Computed values

Sn6Ge5Si [P3m1] was studied in SCAN, where its DOS near EF (about ±0.4 eV) equals 0.179 states/eV per atom.

Within PBEsol, Ca4Ir4SO13 [P1] (middle pair) (remark: doubtful: the cells may differ in a second way, such as a distortion that only some of them made, so their differences needn't come from the stated change) is found to have a DOS near EF (about ±0.4 eV) of 0.542 states/eV per atom.

A Bi substitutional on Si (Bi_Si) (next to 2 Co, 2 Ni and 1 Si) in Hf2CoNi3Si4 [P-4m2] (25% Bi doping) was studied in rVV10, where its DOS near EF (about ±0.4 eV) equals 0.729 states/eV per atom, its total magnetic moment per cell equals 0.001 μB and its highest spin moment of any atom equals 0.001 μB.

An Au substitutional on Pd (Au_Pd) in PdNb2S4Se2 [C2/m] (sublattice concentration 1/5) was studied in rev-vdW-DF2, where its DOS near EF (about ±0.4 eV) equals 0.195 states/eV per atom.

A neutral In vacancy (site 3 of 4) in CaLa2In9 [P4/mmm] (24-atom cell) was studied in LDA, where its DOS near EF (about ±0.4 eV) equals 0.515 states/eV per atom.

Sn substituting for Zn in Ti4AuZnC2 [P-6m2] (1 in 4) was studied in LDA, where its DOS near EF (about ±0.4 eV) equals 0.688 states/eV per atom.

Within HISS, the neutral O interstitial (O_i) in Ta3WC3 [R3m] (supercell size: 28 atoms) is found to have a DOS near EF (about ±0.4 eV) of 0.275 states/eV per atom.

A Cd substitutional on In (Cd_In) in Sc2InAlC [P4/mmm] (sublattice concentration 1/6) was studied in PBEsol, where its DOS near EF (about ±0.4 eV) equals 0.327 states/eV per atom.

ZrW2Te6 [P-31m] was studied in LDA, where its DOS near EF (about ±0.4 eV) equals 0.555 states/eV per atom and its highest Gamma-point phonon wavenumber of the calculated cell equals 251.2 cm-1.

TaPd2 [Immm] was studied in r2SCAN+SOC, where its DOS near EF (about ±0.4 eV) equals 0.555 states/eV per atom.

A Ni substitutional on Ti (Ni_Ti) in γ′-TiCo3 (sublattice concentration 1/8) was studied in PBEsol, where its DOS near EF (about ±0.4 eV) equals 1.203 states/eV per atom, its spin polarization near the Fermi level equals -49.85 %, its total magnetic moment per cell equals 24.76 μB and its highest spin moment of any atom equals 1.254 μB.

infinite-layer SrCuO2 was studied in r2SCAN, where its DOS near EF (about ±0.4 eV) equals 0.179 states/eV per atom.

Within vdW-DF3-opt2, Ru3CoNi2Al6 [Amm2] (remark: doubtful) is found to have a DOS near EF (about ±0.4 eV) of 0.446 states/eV per atom.

Within PBEsol, the neutral Al vacancy (V_Al) (13-fold site) in LaIr2CoAl4 [R-3m] (supercell size: 32 atoms) is found to have a DOS near EF (about ±0.4 eV) of 0.534 states/eV per atom.

Zr6C2N [P-31m] was studied in HSE06 (remark: doubtful: the cell's symmetry or starting geometry may have kept it from a lower structure), where its DOS near EF (about ±0.4 eV) equals 0.591 states/eV per atom.

Within PBEsol, a Bi substitutional on Mo (Bi_Mo) in TaWMo2Se8 [P-6m2] (sublattice concentration 1/6) is found to have a DOS near EF (about ±0.4 eV) of 0.298 states/eV per atom.